DFT results

Ag4In4S6TeSe (No. 1)
functional: mBJ
mean electron mass: 0.20 m_e